InCdSbSe (R3m, rhombohedral)
functional: r2SCAN+rVV10
E_f: -0.43 eV per atom

Zn3TeS2 (Cc, monoclinic)
functional: r2SCANh
E_f: -0.85 eV per atom

ordered Mg0.5Zn0.5S (P-4m2, tetragonal)
functional: HSEsol
E_f: -1.26 eV per atom

Ga3Ca2Li (Cm, monoclinic)
functional: DFT (r2SCAN)
E_f: -0.48 eV per atom